Simulation summary

Ba<sub>2</sub>LaO<sub>6</sub>Ta in R-3, substitutional Bi on the Ba site (BiBa), 1 of 6 replaced by r2SCAN+rVV10 => net spin magnetization integrated over the cell 1 Bohr magnetons, highest spin moment of any atom 0.250 Bohr magnetons
Ba<sub>2</sub>O<sub>6</sub>SnTi in Pmm2, substitutional P on the O site (PO) (site 1 of 5), 1 of 24 replaced by r²SCAN => net spin magnetization integrated over the cell 1 Bohr magnetons, highest spin moment of any atom 0.453 Bohr magnetons
NaSr2InBr6 in R3, neutral Br vacancy (site 2 of 2), 30-atom cell by GGA-PBEsol => net spin magnetization integrated over the cell 1 Bohr magnetons, highest spin moment of any atom 0.090 Bohr magnetons
NaPb2O6I in P21/c, F substituting for O (site 3 of 3), 1 in 24 by GGA-PBEsol => net spin magnetization integrated over the cell 1 Bohr magnetons, highest spin moment of any atom 0.172 Bohr magnetons
O<sub>8</sub>Sc<sub>2</sub>V<sub>3</sub> in C2/m, substitutional F on the O site (F<sub>O</sub>) (next to 1 Sc and 2 V), 1 of 16 replaced by HSE => net spin magnetization integrated over the cell 11 Bohr magnetons, highest spin moment of any atom 1.619 Bohr magnetons
Ga2S2Te in I41md, Fe substituting for Ga, 1 in 16 by r²SCAN => net spin magnetization integrated over the cell 5 Bohr magnetons, highest spin moment of any atom 3.655 Bohr magnetons
Ra2MgSb2 in Ibam, Sn substituting for Sb, 1 in 12 by r²SCAN => net spin magnetization integrated over the cell 1 Bohr magnetons, highest spin moment of any atom 0.280 Bohr magnetons
ErAl3B4O12 in R32, neutral B vacancy (site 1 of 2), 40-atom cell by TASK => net spin magnetization integrated over the cell 9 Bohr magnetons, highest spin moment of any atom 2.880 Bohr magnetons
BrH<sub>3</sub>O, neutral Br vacancy defect (VBr) in a sheet, 35 atoms/cell by MS-B86bl => net spin magnetization integrated over the cell 1 Bohr magnetons, highest spin moment of any atom 0.042 Bohr magnetons
Pb3SnS4 in Amm2, neutral Sn-on-S antisite (next to 3 Pb and 2 Sn), 24-atom cell by rev-vdW-DF2 (remark: doubtful: the moment doesn't fit the electron count, so bands are partly filled on this k-mesh) => net spin magnetization integrated over the cell 0.882 Bohr magnetons, highest spin moment of any atom 0.140 Bohr magnetons
tristrontium dibismuthide (Sr<sub>3</sub>Bi<sub>2</sub>) in R-3c, substitutional Se on the Bi site (SeBi), 1 of 12 replaced by vdW-DF2 (remark: doubtful: the moment doesn't fit the electron count, so bands are partly filled on this k-mesh) => net spin magnetization integrated over the cell 0.779 Bohr magnetons, highest spin moment of any atom 0.021 Bohr magnetons
hafnium trisulfide (HfS<sub>3</sub>) in P2<sub>1</sub>/m, substitutional Ru on the S site (RuS) (site 2 of 3), doped with 16.7% ruthenium by GGA-PBEsol (remark: doubtful: the moment doesn't fit the electron count, so bands are partly filled on this k-mesh) => net spin magnetization integrated over the cell 0.872 Bohr magnetons, highest spin moment of any atom 0.654 Bohr magnetons
C<sub>8</sub>Si<sub>7</sub>Ti in Cm, substitutional N on the C site (NC) (site 6 of 8), 1 of 16 replaced by vdW-DF-C09 (remark: doubtful: the moment doesn't fit the electron count, so bands are partly filled on this k-mesh) => net spin magnetization integrated over the cell 0.811 Bohr magnetons, highest spin moment of any atom 0.313 Bohr magnetons
O<sub>5</sub>Ti<sub>4</sub> in I4/m, substitutional vanadium on the Ti site, 1 of 16 replaced by r²SCAN (remark: doubtful) => net spin magnetization integrated over the cell 2.866 Bohr magnetons
SrTiF5 in C2/c, Pb substituting for Ti, 1 in 4 by HSE => net spin magnetization integrated over the cell 2 Bohr magnetons, highest spin moment of any atom 0.769 Bohr magnetons
L12 FePd<sub>3</sub> in Pm-3m, substitutional vanadium on the Fe site, 1 of 8 replaced by BEEF-vdW (remark: doubtful) => net spin magnetization integrated over the cell 31.54 Bohr magnetons
Y2C3N6 in C2/m, Mn substituting for Y, 1 in 6 by GGA-PBEsol => net spin magnetization integrated over the cell 4 Bohr magnetons, highest spin moment of any atom 3.471 Bohr magnetons
1T-titanium diselenide, substitutional Mo on the Ti site (MoTi), 1 of 9 replaced by HSE03 => net spin magnetization integrated over the cell 2.634 Bohr magnetons, highest spin moment of any atom 1.869 Bohr magnetons
BaPb<sub>2</sub>S<sub>3</sub> in P-3m1, substitutional P on the S site (PS) (next to 3 Ba and 3 Pb), doped with 8.33% phosphorus by HSE (remark: doubtful) => net spin magnetization integrated over the cell 0.250 Bohr magnetons, highest spin moment of any atom 0.047 Bohr magnetons
As<sub>3</sub>Ni<sub>4</sub>Y<sub>2</sub>Zn in C222, substitutional Co on the Ni site (CoNi) (site 2 of 3), 1 of 12 replaced by GGA-PBEsol (remark: doubtful) => net spin magnetization integrated over the cell 1.167 Bohr magnetons
ZnSnF6 in R-3, Ga substituting for Sn, 1 in 4 by HSE => net spin magnetization integrated over the cell 1 Bohr magnetons, highest spin moment of any atom 0.100 Bohr magnetons
hexagonal barium titanate, substitutional Sc on the Ti site (ScTi) (site 1 of 2), 1 of 6 replaced by DD-PBE0 => net spin magnetization integrated over the cell 1 Bohr magnetons, highest spin moment of any atom 0.121 Bohr magnetons
ordered In<sub>0.25</sub>Al<sub>0.75</sub>P<sub>0.25</sub>As<sub>0.75</sub> in P3m1, neutral H interstitial (H<sub>i</sub>), 48 atoms/cell by r²SCAN => net spin magnetization integrated over the cell 1 Bohr magnetons, highest spin moment of any atom 0.077 Bohr magnetons
Al<sub>2</sub>SrTe<sub>4</sub> in I422, neutral Al vacancy defect (VAl), 28 atoms/cell by GGA-PBEsol (remark: doubtful) => net spin magnetization integrated over the cell 0.469 Bohr magnetons, highest spin moment of any atom 0.077 Bohr magnetons
barium iron niobate (Ba<sub>2</sub>FeNbO<sub>6</sub>) in Fm-3m, substitutional Cl on the O site (ClO), 1 of 24 replaced by GGA-PBEsol (remark: not the ground state) => net spin magnetization integrated over the cell 19 Bohr magnetons, highest spin moment of any atom 3.790 Bohr magnetons
Mg3CdZn2O6 in C222, neutral F interstitial, 24-atom cell by r²SCAN => net spin magnetization integrated over the cell 1 Bohr magnetons, highest spin moment of any atom 0.221 Bohr magnetons
BiF<sub>2</sub>O<sub>2</sub>Y in P-4m2, neutral Y vacancy defect (VY), 24 atoms/cell by GGA-PBEsol => net spin magnetization integrated over the cell 1 Bohr magnetons, highest spin moment of any atom 0.142 Bohr magnetons
ordered Hf<sub>0.25</sub>Zr<sub>0.75</sub>SSe in P3, substitutional Sb on the S site (SbS) (next to 1 Hf and 2 Zr), 1 of 12 replaced by GGA-PBEsol (remark: doubtful: the moment doesn't fit the electron count, so bands are partly filled on this k-mesh) => net spin magnetization integrated over the cell 0.516 Bohr magnetons, highest spin moment of any atom 0.184 Bohr magnetons
monocalcium aluminate (CaAl<sub>2</sub>O<sub>4</sub>) in P2<sub>1</sub>/m, substitutional Re on the Al site (ReAl) (site 1 of 2), 1 of 8 replaced by r²SCAN => net spin magnetization integrated over the cell 2 Bohr magnetons
ordered In<sub>0.125</sub>Ga<sub>0.75</sub>Al<sub>0.125</sub>N in F-43m, neutral Cu interstitial (Cu<sub>i</sub>), 32 atoms/cell by rSCAN (remark: doubtful) => net spin magnetization integrated over the cell 0.143 Bohr magnetons, highest spin moment of any atom 0.007 Bohr magnetons
MgCdS2 in P3m1, Mn substituting for Cd (site 2 of 3), 1 in 9 by LDA => net spin magnetization integrated over the cell 5 Bohr magnetons, highest spin moment of any atom 4.621 Bohr magnetons
ordered HgS<sub>0.5</sub>Te<sub>0.5</sub> in I-42d, neutral Te on the Hg site (TeHg), 32 atoms/cell by r²SCAN (remark: doubtful: the moment doesn't fit the electron count, so bands are partly filled on this k-mesh) => net spin magnetization integrated over the cell 0.667 Bohr magnetons, highest spin moment of any atom 0.201 Bohr magnetons